Computed values

BaRh2Si9 (C2/c, no. 15), Si-site B (BSi), site multiplicity 4, Wyckoff letter e, coordinates 0 0.75 0.25 | r2SCAN with HSE06 band edges | transition level above valence band (0/-1): 0.00 eV | transition level below conduction band (0/-1): 0.34 eV
Ba2SrAs4 (Fdd2, no. 43), As vacancy (VAs), 16b (0.09, 0.33, 1.0) | r2SCAN+rVV10 with HSE06 band edges (remark: further charges may be stable) | transition level above valence band (+1/0): 1.16 eV | transition level below conduction band (+1/0): 0.02 eV